Simulation summary

When tetragonal ordered Sn0.125Si0.375Ge0.5 (P-4m2) (+1.6% uniaxial strain along [001]) is calculated with r2SCAN (remark: without LO-TO splitting), the ω_max(Γ) is 397 cm⁻¹.
We ran PBE on cubic PbMg3S4 (Pm-3m) (on the lattice of Mg3CdS4) (remark: without LO-TO splitting) and found that its ω_max(Γ) is 303 cm⁻¹.
We ran PBE+D3(BJ) on hexagonal WSeTe (P63mc) (+1.5% biaxial strain in the (0001) plane, other dimensions held) (remark: without LO-TO splitting) and found that its ω_max(Γ) is 275 cm⁻¹.
When Ge3Si (C2/m) (-1% biaxial strain in the (001) plane) is calculated with PBEsol (remark: without LO-TO splitting), the ω_max(Γ) is 468 cm⁻¹.
We ran PET-OMAD-S (machine-learned potential) on cubic InLi (Fd-3m) (remark: without LO-TO splitting) and found that its ω_max(Γ) is 279 cm⁻¹.
When orthorhombic SbB3N4 (Pmm2) is calculated with GFN1-xTB (tight binding) (remark: without LO-TO splitting), the ω_max(Γ) is 1607 cm⁻¹.
When cubic Ge5C3 (P-43m) (-1% uniaxial strain along [001]) is calculated with GFN1-xTB (tight binding) (remark: without LO-TO splitting), the ω_max(Γ) is 514 cm⁻¹.
When a 2D sheet of gallium(III) chloride is calculated with PBE (remark: doubtful; without LO-TO splitting), the ω_max(Γ) is 338 cm⁻¹.